Simulation summary

1. ZnxCd1−xSe (x = 0.0625)/CdxMg1−xSe (x = 0.3125) heterojunction, strained to Zn0.375Cd0.625Se (001): HSE06+SOC CBO (Cd0.3125Mg0.6875Se − Zn0.0625Cd0.9375Se) 0.773 eV, VBO (Zn0.0625Cd0.9375Se − Cd0.3125Mg0.6875Se) 0.552 eV, computed bandgap of Zn0.0625Cd0.9375Se 1.38 eV, computed bandgap of Cd0.3125Mg0.6875Se 2.70 eV
2. AlxGa1−xAs (x = 0.125)/AlAs1−xSbx (x = 0.4375) heterojunction, strained to AlAs0.875Sb0.125 (001): HSE06+SOC CBO (AlAs0.5625Sb0.4375 − Al0.125Ga0.875As) 0.165 eV, VBO (Al0.125Ga0.875As − AlAs0.5625Sb0.4375) -0.0816 eV, computed bandgap of Al0.125Ga0.875As 1.25 eV, computed bandgap of AlAs0.5625Sb0.4375 1.34 eV